First-principles data

With r2SCAN (VASP), we obtain for As on P's site at the intrinsic stacking fault on (111) in GaP in F-43m (charge 0) (remark: not checked against measurements; no larger than its uncertainty) a change in the fault energy per 1% of sites (of the P sites, estimated for a dilute random solution) of 0.0 mJ/m².
With r²SCAN, we obtain for an In atom (bonded to 4 O at 1.98 to 2.12 Å) in non-crystalline In-Ga oxide of metal composition In:Ga = 3:1 (non-defective cell, melt-quench realization 2) (remark: such values missed their lab check, which had only other elements; a learned potential made the glass) a quadrupole coupling C_Q of ¹¹⁵In of -331 MHz and a field-gradient asymmetry η of 0.23.
Calculations on the etch step *Al + *NH + HCl(g) + H2O(g) → *Al-Cl + *NH-H + H2O(g) (HCl splitting its H-Cl bond over Al and NH, with H2O as the proton's relay) on AlN(10-10) with each surface Al terminated by one F and each surface N by one H (0.93 nm² surface cell) with RPBE//r2SCAN+rVV10 (remark: not checked against measurements; a better way to the gas may need less) yield a desorption energy of the gaseous product of 0.18 eV.
Calculations on Y-substituted Al0.75Sc0.25N in the zinc blende structure, with an Y cation site fraction of 16.7% (σ = 0, single SQS configuration, Al28Sc12Y8N48) with DFT-LDA (remark: not checked against measurements) yield an energy relative to the wurtzite phase of 123.8 meV per formula unit.
Calculations on the recoil ejection of SiH3 from the surface of Si(111), with one H on each top Si atom, then modified (added H: 5.2 per nm²) (kick along the outward normal to the group SiH3 as a whole, which has 1 Si-Si bond to the surface and whose Si lies 0.55 Å below the highest atom, 1.15 nm² cell at 0 K) with PBEsol on r2SCAN geometries (remark: the same calculation in r2SCAN missed its lab check on differences between elements' cohesive energies) yield a frozen-atom removal energy (to take neutral SiH3 far away with every atom frozen) of 3.07 eV.
With HSE06 ΔSCF on r2SCAN+rVV10 geometries, we obtain for a surface N atom (bonded to 2 H and 2 Si; donating 2 H bonds to O; 1.3 Å below the adsorbate-free surface's top heavy atom) beside intact adsorbed HfCl4 on β-Si3N4(0001) surface with 6.0 OH and 6.0 NH groups per nm² (adsorbed at an areal density of 0.67/nm²) (remark: its lab check passed, but had no case like this; the surface is metastable, as it has a lower form; a bond of the surface opens) a core-level N 1s binding energy (from the vacuum level of the adsorbate-free surface, calibrated to one measured line) of 405.95 eV and a core-level N 1s binding-energy shift (relative to the substrate's own line) of 3.05 eV.
Calculations on the dissociation of adsorbed CH3NCN into adsorbed CH3N and CN on the Si-terminated CoSi2(111) surface with r2SCAN+rVV10//rev-vdW-DF2 (remark: the same calculation in rev-vdW-DF2 missed its lab check) yield an activation barrier from the adsorbed reactant of 0.96 eV.
With GGA-PBEsol, we obtain for wurtzite AlN with O on 6.25% of the anion sites and compensating vacancies on 2.08% of the cation sites ((0001) film at -1% biaxial strain, Al47N45O3 cell, single domain) (remark: not checked against measurements) a piezoelectric constant e33 of 1.37 C/m², a piezoelectric constant e31 of -0.73 C/m², a piezoelectric constant e15 of -0.41 C/m² and a piezoelectric constant e31,f of a clamped film of -1.13 C/m².
With HSE, we obtain for Pd_Pt defect in a free-standing 1T-PtSe2 monolayer (remark: a hybrid suits the metal reservoir poorly; a lower bound, as the guest's own compounds aren't counted; not checked against measurements) a formation energy when neutral (Pt-rich, with Pd from fcc Pd) of 0.63 eV and a formation energy when neutral (Se-rich, with Pd from fcc Pd) of -0.93 eV.
Calculations on a free-standing (010) film of 8 cation layers cut from non-polar orthorhombic (Pbcn) HfO2 (indexed on a 4.9 × 5.7 × 5.2 Å cell, bare) with r2SCAN+rVV10 (remark: not checked against measurements) yield a mean bond length of O bound to 2 cations (at the surface) of 2.01 Å, a mean Bader charge of O bound to 2 cations (at the surface) of -1.28 e, a mean bond length of O bound to 3 cations (at the surface) of 2.07 Å and a mean Bader charge of O bound to 3 cations (at the surface) of -1.31 e.
With r2SCAN+rVV10, we obtain for the band of the antisymmetric Si-O stretch of O bonded to two Si (the higher in wavenumber of 2 such; one mode per cell) at the reacting site after the step O-H* + O-SiH3* → (O)2SiH2* + H2 (earlier: SiH3(NiPr2) binds at O-H and loses NiPr2 as HNiPr2) on SiO2 (amorphous, surface OH: 4.1 nm⁻²) (cell area 1.5 nm²) (remark: not checked against measurements; one small patch, and a learned potential made the glass; the product may have lower forms) an infrared intensity (per cell, field normal to the surface) of 150 km/mol.
Calculations on the gas-phase dissociation Ta(O)Me⁻ → TaO + CH3⁻ with ωB97M-V//ωB97X-D3(BJ) (remark: not checked against measurements) yield a dissociation energy at 0 K of 3.79 eV.
Calculations on Ta(110) under 3% of biaxial tension with r2SCAN+rVV10 yield a d-band centre of top-layer Ta relative to the Fermi level of 1.22 eV.
Calculations on the gas-phase ion-pair formation e⁻ + Zr(OMe)4(NH3) → Zr(OMe)4⁻ + NH3⁺ + e⁻ with r2SCAN-D4//ωB97X-D3(BJ) (remark: not checked against measurements) yield a thermochemical threshold energy at 0 K of 10.82 eV.
Calculations on [Cu(C5H5N)(H2O)2]⁺(aq) (distorted T-shaped, singlet, ligand bound by 1 ring N; ligand, in any protonation state: pyridine) with B3LYP-D4/C-PCM with no outer waters yield a O-H bond length of the most positive H of 0.971 Å, a zero-point energy of 364.2 kJ/mol and a coordination number of Cu of 3.
With ωB97M-V//ωB97X-D3(BJ), we obtain for OH elimination from gaseous SO(OH)⁺ yielding SO⁺ (remark: not checked against measurements) a dissociation energy at 0 K of 4.47 eV.